Relaxed structures from a DFT study of these cases:
- interstitial He in Mo3Si (Pm-3n)
- a neutral Mo vacancy in Mo3Si (Pm-3n)
- He trapped at a vacancy of Mo in Mo3Si (Pm-3n)
- a neutral Si vacancy in Mo3Si (Pm-3n)
- He trapped at a vacancy of Si in Mo3Si (Pm-3n)
- He migration by the interstitial mechanism in Mo3Si (Pm-3n)

They can include metastable forms, forms that only their symmetry keeps from distorting, and reference structures, such as a clean host or a free molecule. Many lattices were held, and may come from another functional. Learned potentials proposed many of the starting structures, and made any amorphous part.

A supercell (1 He, 96 Mo and 32 Si atoms), relaxed in r2SCAN:
129
Lattice="9.778 0 9.778 0 9.778 9.778 0 -9.778 9.778" pbc="T T T"
Mo 1.216 -0.028 2.45
Mo 2.442 -1.228 4.892
Mo 2.437 1.217 4.915
Mo 1.211 -4.886 7.313
Si 2.445 -2.446 7.334
Mo 1.222 -0.003 7.336
Mo 3.667 0 7.333
Mo 6.112 0.004 7.329
Si 2.446 2.447 7.345
Mo 1.22 4.891 7.341
Mo 4.895 -2.417 8.55
Mo 0.002 -2.446 8.553
Mo 0.008 2.443 8.553
Mo 4.889 2.445 8.552
Mo 0.003 7.337 8.554
Mo 2.3 -6.111 9.636
Si 0.001 -9.777 9.778
Mo 2.46 -3.672 9.777
Mo 2.454 -1.225 9.777
Mo 7.337 -1.216 9.774
Si 0.009 -0.005 9.779
Si 4.887 0.013 9.779
Mo 2.443 1.221 9.776
Mo 7.326 1.221 9.776
Mo 2.446 3.667 9.779
Si 0.011 4.887 9.778
Si 4.886 4.887 9.779
Mo 2.443 6.114 9.777
He 3.667 -6.119 10.999
Mo 0.006 -2.451 10.999
Mo 4.904 -2.416 11.004
Mo 0.005 2.444 10.997
Mo 4.887 2.447 11
Mo -0.001 7.334 10.999
Mo 1.227 -4.904 12.221
Mo 6.105 -4.888 12.205
Si 2.432 -2.415 12.225
Si 7.333 -2.446 12.221
Mo 1.225 0.003 12.224
Mo 3.669 0.005 12.223
Mo 6.113 0.009 12.223
Mo 8.55 -0.003 12.225
Si 2.447 2.448 12.22
Si 7.321 2.447 12.22
Mo 1.22 4.891 12.222
Mo 3.667 4.888 12.219
Mo 6.113 4.891 12.223
Si 2.447 7.323 12.221
Si 2.342 -7.434 12.323
Mo 3.668 -4.747 12.358
Mo 4.874 -7.331 13.438
Mo 0.002 -2.446 13.446
Mo 9.775 -2.447 13.445
Mo 0.004 2.445 13.441
Mo 4.889 2.445 13.447
Mo 9.75 2.439 13.45
Mo 4.891 7.326 13.446
Mo 4.89 -2.426 13.453
Si 4.888 -9.777 14.665
Mo 2.43 -6.106 14.69
Mo 7.325 -6.111 14.658
Si 0.001 -4.889 14.665
Si 4.901 -4.886 14.695
Mo 2.442 -3.656 14.684
Mo 7.331 -3.664 14.665
Mo 2.443 -1.217 14.674
Mo 7.333 -1.22 14.668
Si 0 0.001 14.666
Si 4.886 0.009 14.672
Si 9.774 -0.004 14.67
Mo 2.443 1.225 14.664
Mo 7.329 1.222 14.67
Mo 2.443 3.669 14.662
Mo 7.333 3.667 14.667
Si 4.886 4.888 14.654
Mo 2.442 6.113 14.658
Mo 7.337 6.112 14.663
Mo 4.879 -7.335 15.884
Mo 0.001 -2.442 15.889
Mo 4.891 -2.436 15.892
Mo 9.775 -2.445 15.888
Mo 9.774 2.441 15.893
Mo 4.891 2.455 15.893
Mo 4.893 7.337 15.884
Si 7.324 -7.331 17.105
Mo 3.665 -4.887 17.114
Mo 6.108 -4.887 17.112
Mo 8.551 -4.887 17.103
Si 2.446 -2.438 17.12
Si 7.333 -2.445 17.111
Mo 1.22 0.002 17.112
Mo 3.667 0.009 17.119
Mo 6.114 0.002 17.112
Mo 8.557 -0.002 17.11
Si 2.441 2.432 17.081
Si 7.332 2.446 17.113
Mo 3.662 4.903 17.086
Mo 6.116 4.896 17.085
Mo 8.561 4.892 17.107
Si 7.337 7.337 17.107
Mo 9.759 -7.334 18.324
Mo 4.889 -2.448 18.336
Mo 4.887 2.46 18.34
Si 4.892 -0.03 19.542
Mo 7.36 3.662 19.541
Si 4.987 4.99 19.456
Mo 7.361 6.117 19.549
Mo 7.328 -6.113 19.554
Si 9.748 -4.875 19.552
Mo 7.33 -3.669 19.552
Mo 2.445 -1.218 19.565
Mo 7.341 -1.226 19.553
Mo 2.444 1.229 19.572
Mo 7.352 1.213 19.555
Mo 9.75 -7.349 20.773
Mo 4.89 -2.449 20.78
Mo 5.033 2.303 20.777
Mo 8.559 -4.899 22
Si 7.339 -2.453 21.998
Mo 3.672 -0.025 22.014
Mo 6.121 -0.018 22.001
Mo 8.56 -0.008 22.002
Si 7.364 2.442 22.014
Mo 8.552 4.888 21.99
Mo 7.336 -1.224 24.445
Mo 7.332 1.22 24.443
Si 9.772 4.888 24.435
Mo 9.769 2.443 25.663
Mo 8.554 0 26.887

A supercell (1 He, 96 Mo and 32 Si atoms), relaxed in r2SCAN:
129
Lattice="9.778 0 9.778 0 9.778 9.778 0 -9.778 9.778" pbc="T T T"
Mo 1.233 0.027 2.455
Mo 0.006 -2.435 3.668
Mo 0.027 2.445 3.663
Mo 2.44 -1.238 4.907
Si 4.891 0.004 4.895
Mo 2.394 1.147 5.036
Mo 1.221 -4.881 7.315
Si 2.444 -2.446 7.339
Mo 6.112 -0.004 7.336
Mo 1.215 -0.007 7.36
Mo 3.67 -0.01 7.359
Si 2.442 2.445 7.372
Mo 1.216 4.894 7.358
Mo 0 -2.446 8.557
Mo 4.894 -2.448 8.557
Mo 4.889 2.444 8.57
Mo 0 7.335 8.557
Mo 2.428 -6.087 9.677
Mo 2.446 -3.66 9.773
Mo 2.446 -1.222 9.791
Mo 7.335 -1.221 9.777
Si 4.889 -0.006 9.787
Mo 2.444 1.218 9.785
Mo 7.325 1.221 9.774
Mo 2.445 3.67 9.784
Si 4.889 4.895 9.787
Mo 2.446 6.111 9.79
Mo 0.002 -2.453 11.002
Mo 4.889 -2.453 11.002
Mo 0.013 2.444 10.999
Mo 4.894 2.445 11.006
Mo 0.002 7.342 11.002
Si 2.317 -7.332 11.86
Mo 1.233 -4.915 12.232
Mo 3.673 -4.912 12.208
Mo 6.123 -4.884 12.221
Si 2.449 -2.461 12.225
Si 7.337 -2.44 12.223
Mo 1.23 -0.006 12.221
Mo 3.67 -0.004 12.224
Mo 6.115 -0.004 12.223
Mo 8.559 0.003 12.219
Si 2.45 2.445 12.225
Si 7.333 2.445 12.236
Mo 1.23 4.895 12.221
Mo 3.67 4.893 12.224
Mo 6.114 4.893 12.223
Si 2.449 7.35 12.225
Mo 0.006 -2.454 13.446
Mo 4.89 -2.453 13.446
Mo 0.003 2.444 13.441
Mo 4.891 2.444 13.445
Mo 4.89 7.342 13.446
Mo 5.11 -7.332 13.453
He 3.208 -7.349 13.694
Mo 7.368 -6.104 14.671
Si 4.891 -4.894 14.673
Mo 2.44 -3.652 14.684
Mo 7.335 -3.667 14.669
Mo 2.45 -1.215 14.656
Mo 7.335 -1.223 14.669
Si 0.01 -0.008 14.66
Si 4.894 -0.002 14.661
Si 9.761 0.003 14.674
Mo 2.449 1.218 14.659
Mo 7.335 1.222 14.667
Mo 2.448 3.67 14.659
Mo 7.335 3.667 14.667
Si 0.01 4.897 14.66
Si 4.895 4.891 14.661
Si 9.763 4.885 14.673
Mo 2.45 6.103 14.656
Mo 7.335 6.112 14.669
Mo 2.399 -6.039 14.809
Mo 4.911 -7.334 15.912
Mo 4.888 -2.448 15.891
Mo 9.777 -2.443 15.892
Mo 0.012 2.444 15.881
Mo 4.894 2.444 15.886
Mo 9.755 2.444 15.901
Mo 4.888 7.337 15.891
Si 7.335 -7.334 17.105
Mo 3.67 -4.88 17.136
Mo 6.112 -4.885 17.114
Mo 8.558 -4.886 17.111
Si 2.444 -2.443 17.116
Si 7.333 -2.443 17.112
Mo 1.221 -0.008 17.093
Mo 3.671 -0.009 17.093
Mo 6.111 -0.002 17.11
Mo 8.553 -0.004 17.117
Si 2.449 2.444 17.067
Si 7.325 2.445 17.115
Mo 3.672 4.897 17.093
Mo 6.111 4.891 17.11
Mo 8.554 4.892 17.117
Si 7.333 7.332 17.112
Mo 9.767 -7.334 18.309
Mo 4.893 -2.442 18.335
Mo 4.882 2.445 18.334
Mo 9.773 2.444 18.336
Si 9.775 -4.888 19.55
Si 4.886 0.007 19.546
Mo 2.428 1.198 19.455
Si 4.886 4.882 19.546
Mo 7.325 -6.11 19.552
Mo 7.334 -3.668 19.555
Mo 2.445 -1.23 19.551
Mo 7.333 -1.224 19.556
Si 9.773 -0.003 19.567
Mo 7.329 1.222 19.556
Mo 7.329 3.667 19.556
Si 9.773 4.892 19.567
Mo 7.333 6.113 19.556
Mo 9.712 -7.333 20.75
Mo 4.889 -2.436 20.78
Mo 4.868 2.444 20.789
Mo 8.558 -4.892 21.997
Si 7.337 -2.448 22.001
Mo 3.674 0.021 21.986
Mo 6.123 -0.005 21.999
Mo 8.562 -0.008 22.001
Si 7.38 2.445 21.973
Mo 8.562 4.897 22.001
Mo 7.335 -1.222 24.448
Mo 7.367 1.215 24.449
Mo 9.777 -2.447 25.669
Mo 8.558 -0.003 26.889
Si 9.776 -0.001 29.328

A supercell (1 He, 95 Mo and 32 Si atoms), relaxed in r2SCAN:
128
Lattice="9.778 0 9.778 0 9.778 9.778 0 -9.778 9.778" pbc="T T T"
He 1.231 0 2.445
Mo 2.457 -1.222 4.912
Si 0.034 0 4.867
Si 4.871 0 4.87
Mo 2.458 1.222 4.912
Mo 0.002 -2.446 6.117
Mo 0.003 2.446 6.117
Mo 1.221 -4.889 7.334
Si 2.441 -2.445 7.338
Mo 1.228 0 7.342
Mo 6.116 0 7.331
Si 2.442 2.444 7.338
Mo 1.221 4.889 7.334
Mo 3.669 0 7.354
Mo 0.003 -7.332 8.55
Mo 4.888 -2.441 8.557
Mo 4.888 2.441 8.557
Mo 0.003 7.332 8.55
Mo 2.44 -6.103 9.776
Si 0 -4.884 9.778
Si 4.887 -4.889 9.779
Mo 2.444 -3.666 9.78
Mo 2.449 -1.219 9.784
Mo 7.353 -1.225 9.772
Si 4.913 0 9.796
Mo 2.449 1.219 9.784
Mo 7.353 1.225 9.772
Mo 2.445 3.666 9.78
Si -0.001 4.883 9.778
Si 4.887 4.889 9.779
Mo 2.439 6.103 9.776
Mo 4.897 -2.44 11.002
Mo 4.897 2.44 11.002
Si 2.408 -7.357 12.223
Mo 1.215 -4.879 12.223
Mo 3.662 -4.892 12.223
Mo 6.107 -4.885 12.223
Si 2.445 -2.438 12.223
Si 7.347 -2.429 12.223
Mo 1.221 0 12.223
Mo 3.693 0 12.223
Mo 6.214 0 12.223
Mo 8.701 0 12.223
Si 2.445 2.437 12.223
Si 7.347 2.429 12.223
Mo 1.215 4.879 12.223
Mo 3.661 4.892 12.223
Mo 6.107 4.885 12.223
Si 2.408 7.357 12.222
Mo 4.866 -7.328 13.448
Mo 9.762 -2.467 13.444
Mo 4.897 -2.44 13.443
Mo 4.898 2.44 13.443
Mo 9.762 2.467 13.444
Mo 4.866 7.328 13.448
Si 4.913 0 14.65
Mo 2.439 -6.103 14.67
Mo 7.333 -6.11 14.665
Si -0.001 -4.884 14.667
Si 4.887 -4.889 14.667
Mo 2.444 -3.666 14.665
Mo 7.33 -3.672 14.67
Mo 2.449 -1.22 14.661
Mo 7.353 -1.225 14.673
Mo 2.449 1.219 14.661
Mo 7.353 1.225 14.673
Mo 2.444 3.666 14.665
Mo 7.33 3.672 14.67
Si -0.001 4.884 14.667
Si 4.887 4.889 14.667
Mo 2.439 6.103 14.67
Mo 7.333 6.109 14.665
Mo 4.89 -7.333 15.891
Mo 4.888 -2.441 15.888
Mo 4.888 2.441 15.888
Mo 4.89 7.333 15.891
Si 7.333 -7.333 17.11
Mo 3.665 -4.889 17.112
Mo 6.111 -4.889 17.112
Mo 8.552 -4.889 17.112
Si 2.442 -2.445 17.107
Si 7.333 -2.446 17.113
Mo 1.228 0 17.104
Mo 3.669 0 17.092
Mo 6.116 0 17.115
Mo 8.554 0 17.11
Si 2.442 2.444 17.107
Si 7.333 2.445 17.113
Mo 3.665 4.889 17.112
Mo 6.111 4.889 17.112
Mo 8.552 4.889 17.112
Si 7.333 7.332 17.11
Mo 4.89 -2.446 18.332
Mo 9.776 -2.44 18.337
Mo 4.89 2.445 18.332
Mo 9.776 2.44 18.337
Mo 2.458 -1.222 19.533
Mo 2.458 1.222 19.533
Mo 7.33 -6.106 19.554
Mo 7.333 -3.668 19.558
Mo 7.321 -1.22 19.561
Si 0.034 0 19.578
Si 4.871 0 19.576
Si 9.774 0 19.564
Mo 7.321 1.219 19.561
Mo 7.333 3.668 19.558
Mo 7.33 6.106 19.554
Mo 9.762 -7.311 20.779
Mo 4.866 -2.45 20.775
Mo 9.771 -2.438 20.78
Mo 4.866 2.45 20.775
Mo 9.771 2.438 20.78
Mo 9.762 7.311 20.779
Mo 8.548 -4.869 22.001
Si 7.306 -2.427 22.001
Mo 3.51 0 22.001
Mo 6.007 0 22.001
Mo 8.523 0 22.001
Si 7.306 2.427 22.001
Mo 8.548 4.869 22.001
Mo 9.772 -2.438 23.221
Mo 9.771 2.438 23.221
Mo 7.321 -1.22 24.441
Si 9.774 0 24.437
Mo 7.32 1.22 24.441
Mo 9.776 -2.44 25.664
Mo 9.776 2.44 25.664
Mo 8.554 0 26.891

A supercell (1 He, 96 Mo and 31 Si atoms), relaxed in r2SCAN:
128
Lattice="9.778 0 9.778 0 9.778 9.778 0 -9.778 9.778" pbc="T T T"
Mo 1.218 0 2.452
Mo 2.446 -1.222 4.892
Si 4.888 0 4.889
Mo 2.446 1.223 4.891
Mo 1.225 -4.886 7.331
Si 2.443 -2.443 7.334
Mo 1.224 0 7.333
Mo 3.668 0 7.339
Mo 6.12 0 7.331
Si 2.443 2.444 7.334
Mo 1.225 4.886 7.331
Mo 4.884 -2.446 8.555
Mo 4.884 2.447 8.555
Mo 2.444 -6.118 9.778
Si 4.888 -4.888 9.778
Mo 2.438 -3.673 9.778
Mo 2.443 -1.223 9.778
Mo 7.324 -1.215 9.778
Si 4.898 0 9.778
He 9.776 -0.002 9.78
Mo 2.443 1.224 9.778
Mo 7.325 1.216 9.778
Mo 2.439 3.674 9.778
Si 4.888 4.889 9.778
Mo 2.443 6.119 9.778
Mo 4.884 -2.447 11.001
Mo 4.884 2.447 11.001
Si 2.441 -7.336 12.221
Mo 1.225 -4.885 12.225
Mo 3.663 -4.888 12.223
Mo 6.112 -4.889 12.223
Si 2.443 -2.443 12.222
Si 7.334 -2.442 12.221
Mo 1.224 0 12.223
Mo 3.668 0 12.217
Mo 6.12 0 12.225
Mo 8.558 0.001 12.231
Si 2.443 2.444 12.222
Si 7.334 2.443 12.221
Mo 1.225 4.886 12.225
Mo 3.663 4.889 12.223
Mo 6.112 4.89 12.223
Si 2.441 7.336 12.221
Mo 4.888 -7.333 13.445
Mo 4.887 -2.445 13.445
Mo 9.777 -2.446 13.435
Mo 4.887 2.445 13.444
Mo 9.777 2.446 13.435
Mo 4.888 7.333 13.444
Mo 2.443 -6.109 14.668
Mo 7.332 -6.11 14.666
Si 4.888 -4.889 14.667
Si 9.777 -4.889 14.667
Mo 2.443 -3.668 14.666
Mo 7.332 -3.668 14.668
Mo 2.446 -1.222 14.664
Mo 7.329 -1.222 14.67
Si 4.888 0 14.667
Si 9.777 0 14.657
Mo 2.446 1.223 14.664
Mo 7.329 1.223 14.669
Mo 2.443 3.668 14.666
Mo 7.332 3.668 14.668
Si 4.888 4.889 14.667
Si 9.777 4.889 14.667
Mo 2.443 6.11 14.668
Mo 7.332 6.11 14.666
Mo 4.887 -7.333 15.889
Mo 4.888 -2.445 15.889
Mo 9.777 -2.44 15.884
Mo 4.888 2.445 15.889
Mo 9.776 2.441 15.884
Mo 4.887 7.333 15.889
Si 7.334 -7.335 17.113
Mo 3.663 -4.889 17.111
Mo 6.112 -4.888 17.111
Mo 8.55 -4.885 17.109
Si 2.441 -2.442 17.113
Si 7.333 -2.443 17.112
Mo 1.218 0 17.104
Mo 3.656 0 17.109
Mo 6.107 0 17.117
Mo 8.551 0 17.111
Si 2.441 2.443 17.113
Si 7.332 2.444 17.112
Mo 3.663 4.89 17.111
Mo 6.112 4.888 17.111
Mo 8.55 4.886 17.109
Si 7.334 7.336 17.113
Mo 9.777 -7.323 18.34
Mo 4.891 -2.446 18.333
Mo 9.777 -2.444 18.332
Mo 4.891 2.447 18.333
Mo 9.777 2.444 18.332
Mo 9.777 7.323 18.339
Mo 7.332 -6.118 19.556
Si 9.777 -4.896 19.556
Mo 7.337 -3.673 19.556
Mo 2.452 -1.215 19.556
Mo 7.332 -1.223 19.556
Si 4.878 0.001 19.556
Si 9.777 0 19.556
Mo 2.45 1.216 19.556
Mo 7.332 1.224 19.556
Mo 7.336 3.674 19.556
Si 9.776 4.896 19.556
Mo 7.332 6.119 19.556
Mo 9.776 -7.322 20.772
Mo 4.891 -2.446 20.779
Mo 9.777 -2.444 20.78
Mo 4.891 2.447 20.779
Mo 9.776 2.444 20.78
Mo 9.777 7.323 20.773
Mo 8.55 -4.886 22.003
Si 7.333 -2.443 22
Mo 3.656 0 22.003
Mo 6.107 0 21.995
Mo 8.551 0 22.001
Si 7.332 2.444 22
Mo 8.55 4.886 22.003
Mo 9.777 -2.44 23.228
Mo 9.777 2.441 23.228
Mo 7.329 -1.222 24.442
Mo 7.329 1.223 24.442
Si 9.777 0 24.454
Mo 9.777 -2.446 25.677
Mo 9.777 2.446 25.677
Mo 8.558 0 26.882

A supercell (1 He, 96 Mo and 31 Si atoms), relaxed in r2SCAN:
128
Lattice="9.778 0 9.778 0 9.778 9.778 0 -9.778 9.778" pbc="T T T"
Mo 1.394 -0.001 2.483
Mo 0.021 -2.446 3.672
Mo 0.021 2.445 3.672
Mo 2.439 -1.225 4.917
Si 0.018 -0.001 4.885
Si 4.861 -0.001 4.878
Mo 2.438 1.224 4.917
Si 0.002 4.888 4.89
Mo 1.227 -4.882 7.327
Si 2.443 -2.442 7.34
Mo 6.108 -0.001 7.338
Si 2.443 2.44 7.341
Mo 1.227 4.88 7.327
Mo 1.219 -0.001 7.354
Mo 3.659 -0.001 7.352
Mo 0.001 -2.441 8.557
Mo 4.882 -2.449 8.559
Mo 0.001 2.439 8.557
Mo 4.882 2.447 8.559
Mo 2.444 -6.103 9.776
Si 0.002 -4.875 9.779
Si 4.889 -4.886 9.777
Mo 2.438 -3.665 9.782
Mo 2.438 -1.221 9.785
Mo 7.311 -1.226 9.782
Si 4.883 -0.001 9.789
Mo 2.438 1.219 9.786
Mo 7.31 1.224 9.782
Mo 2.438 3.664 9.782
Si 0.002 4.873 9.779
Si 4.889 4.884 9.777
Mo 2.443 6.101 9.776
Mo 0.027 -7.298 11.005
Mo 4.886 -2.445 11.006
Mo 4.886 2.444 11.006
Mo 0.027 7.296 11.005
Si 2.489 -7.361 12.226
Mo 1.232 -4.888 12.23
Mo 3.675 -4.879 12.223
Mo 6.118 -4.87 12.223
Si 2.438 -2.436 12.222
Si 7.358 -2.432 12.227
Mo 1.196 -0.001 12.221
Mo 3.666 -0.001 12.216
Mo 6.144 -0.001 12.223
Si 2.439 2.434 12.222
Si 7.358 2.43 12.227
Mo 1.232 4.887 12.229
Mo 3.675 4.878 12.223
Mo 6.118 4.868 12.223
Si 2.489 7.36 12.226
Mo 8.649 -0.001 12.254
Mo 4.907 -7.309 13.447
Mo 4.895 -2.44 13.445
Mo 4.895 2.438 13.445
Mo 4.907 7.308 13.448
Mo 2.45 -6.107 14.669
Mo 7.337 -6.107 14.667
Si 4.889 -4.885 14.667
Mo 2.445 -3.668 14.666
Mo 7.334 -3.669 14.666
Mo 2.447 -1.223 14.655
Mo 7.338 -1.223 14.67
Si 4.892 -0.001 14.66
Mo 2.447 1.222 14.655
Mo 7.339 1.222 14.67
Mo 2.445 3.667 14.666
Mo 7.334 3.667 14.666
Si 0.002 4.888 14.668
Si 4.889 4.884 14.667
Mo 2.45 6.106 14.668
Mo 7.337 6.106 14.667
Mo 4.886 -7.331 15.895
Mo -0.001 -2.439 15.888
Mo 4.892 -2.443 15.884
Mo 9.776 -2.439 15.891
Mo -0.001 2.437 15.888
Mo 4.891 2.442 15.883
Mo 9.776 2.437 15.891
Mo 4.887 7.33 15.895
Si 7.329 -7.332 17.109
Mo 3.668 -4.891 17.111
Mo 6.114 -4.889 17.111
Mo 8.553 -4.883 17.105
Si 2.451 -2.448 17.1
Si 7.338 -2.443 17.113
Mo 1.226 -0.001 17.064
Mo 3.663 -0.001 17.105
Mo 6.114 -0.001 17.116
Mo 8.551 -0.001 17.112
Si 2.451 2.446 17.1
Si 7.338 2.441 17.113
Mo 3.668 4.89 17.111
Mo 6.114 4.888 17.11
Mo 8.553 4.881 17.105
Si 7.329 7.33 17.109
Mo 9.777 -7.295 18.325
Mo 4.897 -2.453 18.324
Mo 4.897 2.452 18.324
Mo 9.777 7.293 18.326
Mo 2.478 -1.231 19.527
Mo 2.478 1.229 19.527
Mo 7.341 -6.111 19.56
Mo 7.342 -3.674 19.555
Mo 7.314 -1.227 19.551
Mo 0.024 -0.001 19.568
Si 4.875 -0.001 19.574
Si 9.751 -0.001 19.575
Mo 7.314 1.226 19.551
Mo 7.342 3.673 19.554
Mo 7.341 6.11 19.56
Mo 4.912 -2.474 20.78
Mo 9.767 -2.44 20.782
Mo 9.767 2.438 20.782
Mo 4.913 2.473 20.78
Mo 8.559 -4.877 22.008
Si 7.321 -2.426 21.997
He 3.696 0 22.001
Mo 5.959 0 21.998
Mo 8.451 -0.001 22
Si 7.321 2.425 21.997
Mo 8.559 4.875 22.008
Mo 9.768 -2.433 23.222
Mo 9.769 2.431 23.222
Mo 7.306 -1.229 24.443
Si 9.755 -0.001 24.418
Mo 7.306 1.228 24.443
Mo 8.54 -0.001 26.846
